Calculated properties

Formula  Case  Method  Remark  Result
amorphous HfO2 with 6.7 OH per nm²  reaction HfCl4 → HfCl3* + Cl* at a full inhibitor layer of CF3C2H4SH (bound by CF3C2H4SH + OH* → C3H4SF3* + H2O; 3.3 per nm²), 1.19 nm² cell, gas at 10 Pa  transition-state theory on optB88-vdW//r2SCAN+rVV10  not checked against measurements; from a constrained structure, not a true saddle; one patch of a glass that a learned potential made; the top may be a constrained point on the way into the layer; with estimated vibrations  log10 of the first-order rate constant for reaction of the adsorbed species, in s⁻¹, at 250 °C 5.3
hydroxylated (0001) face of hexagonal wurtzite ZnO with OH in bridging positions at 5.6 groups per nm²  reaction Ru(EtCp)2 → Ru(EtCp)* + EtCp* (Ru(EtCp)2 = bis(ethylcyclopentadienyl)ruthenium) at a full inhibitor layer of aniline (bound by aniline + OH* → C6H6N* + H2O; 4.9 per nm²), supercell area 1.44 nm², p_gas = 10 Pa  transition-state theory on HSE06-D3(BJ)//r2SCAN+rVV10  not checked against measurements; from a constrained structure, not a true saddle; the polar slab has an unscreened field; with estimated vibrations  log10 of the first-order rate constant for reaction of the adsorbed species, in s⁻¹, at 250 °C -83.8
amorphous Si3N4 with surface densities of 4.3 NH2 and 4.3 NH per nm²  reaction Ru(tmm)(CO)3 → Ru(tmm)(CO)2* + CO (Ru(tmm)(CO)3 = tricarbonyl(trimethylenemethane)ruthenium) at a full inhibitor layer of pinacolborane (bound by HBpin + H* → BC6H12O2* + H2; 1.7 per nm²), supercell area 1.16 nm², p_gas = 10 Pa  transition-state theory on rev-vdW-DF2//r2SCAN+rVV10  not checked against measurements; from a constrained structure, not a true saddle; its edge-sharing tetrahedra may be unusually reactive; one patch of a glass that a learned potential made; the constraint may raise the top; the slab has a lower form; with estimated vibrations  log10 of the first-order rate constant for reaction of the adsorbed species, in s⁻¹, at 250 °C -16.6
Cl-terminated Si0.5Ge0.5(100)-(2×1) (one Cl per dimer atom)  reaction SiH3Cl → SiH3* + Cl* (opening one of the surface's Si-Ge bonds), supercell area 1.22 nm², p_gas = 10 Pa  transition-state theory on ωB97M-V//r2SCAN+rVV10  r2SCAN+rVV10 missed its lab check on sticking probabilities; a lower path may exist; one random arrangement of the alloy; with estimated vibrations  log10 of the first-order rate constant for reaction of the adsorbed species, in s⁻¹, at 250 °C -11.9
clean TiN(100) surface  reaction [C6H5N]H* + MoO2(acac)2 → [C6H5N]MoO(OH)(acac)2* (MoO2(acac)2 = bis(acetylacetonato)dioxomolybdenum) at a full inhibitor layer of aniline (bound by aniline → C6H6N* + ½ H2; 4.5 per nm²), supercell area 1.78 nm², p_gas = 10 Pa  transition-state theory on rev-vdW-DF2//r2SCAN+rVV10  not checked against measurements; from a constrained structure, not a true saddle; its electronic state is in doubt; with estimated vibrations  log10 of the first-order rate constant for reaction of the adsorbed species, in s⁻¹, at 250 °C -40.3
hydroxyl-covered hexagonal La2O3(0001) (OH coverage 10.0 nm⁻²)  reaction MoO2Cl2 → MoO2Cl* + Cl* at a full inhibitor layer of butanethiol (bound by BuSH + OH* → C4H9S* + H2O; 5.8 per nm²), supercell area 1.20 nm², p_gas = 10 Pa  transition-state theory on HSE06-D3(BJ)//r2SCAN+rVV10  not checked against measurements; from a constrained structure, not a true saddle; the slab has a lower form; the surface has many forms, and lower ones may exist; with estimated vibrations  log10 of the first-order rate constant for reaction of the adsorbed species, in s⁻¹, at 400 °C 1.5
bare Ru(0001)  reaction [C7H18NSi]* + Ru(EtCp)2 → EtCp* + [C7H18NSi]Ru(EtCp)* (Ru(EtCp)2 = bis(ethylcyclopentadienyl)ruthenium) at a full inhibitor layer of (diethylamino)trimethylsilane (bound by SiMe3(NEt2) → SiC7H18N* + ½ H2; 1.9 per nm²), 1.57 nm² cell, gas at 10 Pa  transition-state theory on rev-vdW-DF2//r2SCAN+rVV10  not checked against measurements; from a constrained structure, not a true saddle; with estimated vibrations  log10 of the first-order rate constant for reaction of the adsorbed species, in s⁻¹, at 250 °C -34.8
amorphous SiO2 with 4.1 OH per 100 Å² of surface  reaction O-[C3H9Si]* + TiI4 → O-TiI3* + [C3H9Si]I at a full inhibitor layer of (dimethylamino)trimethylsilane (bound by SiMe3(NMe2) + H* → SiC3H9* + C2H7N; 2.8 per nm²), supercell area 1.45 nm², p_gas = 10 Pa  transition-state theory on HSE06-D3(BJ)//r2SCAN+rVV10  not checked against measurements; one patch of a glass that a learned potential made; the slab has a lower form; with estimated vibrations  log10 of the first-order rate constant for reaction of the adsorbed species, in s⁻¹, at 400 °C -5.2
amorphous Al2O3 with 7.2 OH per nm²  reaction MoCl5 → MoCl4* + Cl* at a full inhibitor layer of octylphosphonic acid (bound by OctPO3H2 → OctPO3H2*; 4.5 per nm²), 1.11 nm² cell, gas at 10 Pa  transition-state theory on HSE06-D3(BJ)//r2SCAN+rVV10  not checked against measurements; from a constrained structure, not a true saddle; one patch of a glass that a learned potential made; the reference layer relaxed to a lower form; the slab has a lower form; with estimated vibrations  log10 of the first-order rate constant for reaction of the adsorbed species, in s⁻¹, at 400 °C -26.9
pristine W(110)  reaction [C4H9S]* + Si(OH)(OtBu)3 → OH* + [C4H9S]Si(OtBu)3 (Si(OH)(OtBu)3 = tris(tert-butoxy)(hydroxy)silane) at a full inhibitor layer of butanethiol (bound by BuSH → C4H9S* + ½ H2; 6.1 per nm²), supercell area 1.48 nm², p_gas = 10 Pa  transition-state theory on optB88-vdW//r2SCAN+rVV10  not checked against measurements; a surface atom is drawn up, over an unknown barrier; an inhibitor lifts off the surface, over an unknown barrier; from a constrained structure, not a true saddle; with estimated vibrations  log10 of the first-order rate constant for reaction of the adsorbed species, in s⁻¹, at 250 °C -101.3
clean (001) surface of C54-type TiSi2  reaction Si-[C3H9Si]* + Hf(NMe2)4 → Si-Hf(NMe2)3* + [C3H9Si]NMe2* (Hf(NMe2)4 = tetrakis(dimethylamido)hafnium) at a full inhibitor layer of (dimethylamino)trimethylsilane (bound by SiMe3(NMe2) → SiC3H9* + C2H6N*; 1.3 per nm²), supercell area 1.57 nm², p_gas = 10 Pa  transition-state theory on r2SCAN+rVV10  not checked against measurements; the slab has a lower form; with estimated vibrations  log10 of the first-order rate constant for reaction of the adsorbed species, in s⁻¹, at 250 °C -9.1
wurtzite CoO(0001) with 5.7 bridging OH per nm² (a model of cobalt's native oxide)  reaction MoCl5 → MoCl4* + Cl* at a full inhibitor layer of butanethiol (bound by BuSH + OH* → C4H9S* + H2O; 5.7 per nm²), 1.40 nm² cell, gas at 10 Pa  transition-state theory on HSE06-D3(BJ)//r2SCAN+rVV10  not checked against measurements; a higher saddle may lie on the way; a surface atom is drawn up, over an unknown barrier; from a constrained structure, not a true saddle; its electronic state is in doubt; the inhibitors move aside, over an unknown barrier; the top is only an upper limit; the top may be a constrained point on the way into the layer; with estimated vibrations  log10 of the first-order rate constant for reaction of the adsorbed species, in s⁻¹, at 400 °C -3.5; log10(r_fwd / s⁻¹) per site at 400 °C, reverse reaction neglected -14.7
pristine Co(0001)  reaction [C2H3O2]* + CoCp2 → C5H5* + [C2H3O2]Co(C5H5)* (CoCp2 = bis(cyclopentadienyl)cobalt) at a full inhibitor layer of acetic acid (bound by AcOH → C2H3O2* + ½ H2; 6.8 per nm²), supercell area 1.47 nm², p_gas = 10 Pa  transition-state theory on optB88-vdW//r2SCAN+rVV10  not checked against measurements; a structure isn't fully relaxed; from a constrained structure, not a true saddle; its electronic state is in doubt; with estimated vibrations  log10 of the first-order rate constant for reaction of the adsorbed species, in s⁻¹, at 250 °C -24.4
pristine Cu(111)  reaction HfCl4 → HfCl3* + Cl* at a full inhibitor layer of phenylphosphonic acid (bound by PhPO3H2 → PC6H6O3* + ½ H2; 4.7 per nm²), less one molecule per cell,, supercell area 1.48 nm², p_gas = 10 Pa  transition-state theory on optB88-vdW//r2SCAN+rVV10  not checked against measurements; from a constrained structure, not a true saddle; the inhibitors move aside, over an unknown barrier; the rate leaves out the wait in a deeper state, so may be far too fast; the top may be a constrained point on the way into the layer; with estimated vibrations  log10 of the first-order rate constant for reaction of the adsorbed species, in s⁻¹, at 250 °C 7.9
AlN(0001), with NH2 on three in four of the top Al atoms and NH3 on the rest, carrying the product of Mo(PhEt)2 → Mo(PhEt)* + PhEt  reaction Mo(PhEt)* + H2 → MoH(PhEt·H)*, supercell area 1.00 nm², p_gas = 10 Pa  transition-state theory on HSE06-D3(BJ)//r2SCAN+rVV10  not checked against measurements; a higher saddle may lie on the way; a lower path may exist; its electronic state is in doubt; the adsorbed and transition states count from slightly different forms of the surface; the polar slab has an unscreened field; the precursor's own reaction is doubtful; the reference surface relaxed to a lower form; with estimated vibrations  log10 of the first-order rate constant for reaction of the adsorbed species, in s⁻¹, at 250 °C 2.9
clean tungsten-terminated WC(0001)  reaction HfCp(NMe2)3 → Hf(C5H5)(NMe2)2* + NMe2* (HfCp(NMe2)3 = (cyclopentadienyl)tris(dimethylamido)hafnium), supercell area 0.88 nm², p_gas = 10 Pa  transition-state theory on rev-vdW-DF2//r2SCAN+rVV10  this method missed its lab check on sticking probabilities; crowded by its periodic images; with estimated vibrations  log10 of the first-order rate constant for reaction of the adsorbed species, in s⁻¹, at 250 °C 4.6